Computed values

At the binary-encounter-Bethe (BEB) theory on G0W0 levels//ωB97X-D3(BJ) level, gaseous Sn(NEtMe)2 (name: bis(ethylmethylamido)tin) (remark: not checked against measurements) shows an electron energy E_max at peak ionization cross section of 69 eV.

At the binary-encounter-Bethe (BEB) theory on G0W0 levels//ωB97X-D3(BJ) level, gaseous Cl2 (name: chlorine) (remark: not checked against measurements) shows an electron energy E_max at peak ionization cross section of 70 eV.

At the binary-encounter-Bethe (BEB) theory on G0W0 levels//ωB97X-D3(BJ) level, gaseous AlMe(OSiH3) (name: methyl(siloxo)aluminium) (remark: not checked against measurements) shows an electron energy E_max at peak ionization cross section of 67 eV.

At the binary-encounter-Bethe (BEB) theory on G0W0 levels//ωB97X-D3(BJ) level, gaseous SnH3Cl (name: chlorotrihydridotin) (remark: not checked against measurements) shows an electron energy E_max at peak ionization cross section of 60 eV.